Simulation summary

According to DFT-HSE06, neutral Vac_Te (site 7 of 9) in a sheet of Bi3InSb2Te9 (30-atom cell, μi = μi(pure element)) has a formation enthalpy of 1.42 eV.